Q: What does r2SCAN give for Rh$_{3}$Th$_{7}$ (space group No. 186)?
A: The ρλ figure of merit along the worst transport axis is 27.3 ×10⁻¹⁶ Ω m².

Task: estimate the r2SCAN result for Ag$_{3}$CaIn$_{3}$Y$_{2}$ (space group No. 38).
Answer: ρλ figure of merit along the worst transport axis 32.5 ×10⁻¹⁶ Ω m²